{"formula": "cubic intermetallic MnRuPdAl", "sg": "F4̄3m, #216", "case": "on the lattice of MnRuNiAl", "xc": "LDA", "total magnetic moment per atom [μ_B/atom]": 0.96}
{"formula": "tetragonal intermetallic Y₂PdAg", "sg": "P4/mmm, #123", "xc": "HSE03", "remark": "doubtful", "mean Fermi velocity ⟨vF⟩ [10⁵ m/s]": 6.290}